Computed values

Within DD-PBE0 on HSE06 geometries, Zn on Ga's site in beta-Ga2O3 [C2/m] (charge +1, spin 1, on the Ga site with 4 O at a mean 1.84 Å, about Cs symmetry, nucleus: Ga with 6 O at 1.93 to 2.09 Å, 3.36 Å from the atom with the most spin, mean of 2 alike) is found to have a ⁶⁹Ga nuclear quadrupole coupling eQV_zz/h of -15.5 MHz and a net spin within the atom's Voronoi cell of -0.002 electrons. Within DD-PBE0 on HSE06 geometries, the point defect Ni_Ga in wurtzite GaN (charge -1, spin 1, about C1 symmetry, nucleus: Ga with 4 N at 1.90 to 1.96 Å, 3.17 Å from the atom with the most spin) is found to have a ⁶⁹Ga nuclear quadrupole coupling eQV_zz/h of -12.6 MHz and a net spin within the atom's Voronoi cell of 0.002 electrons. The V_Zn–V_Zn complex in monoclinic InGaZnO₄ [P2/m, #10] (Ga and Zn ordered in rows, charge -1, spin 1/2, about C1 symmetry, nucleus: Ga with 4 O at 1.83 to 1.88 Å, 3.96 Å from the atom with the most spin) was studied in HSE, where its ⁶⁹Ga nuclear quadrupole coupling eQV_zz/h equals -24.4 MHz, its electric field gradient asymmetry parameter equals 0.59 and its net spin within the atom's Voronoi cell equals 0.000 electrons.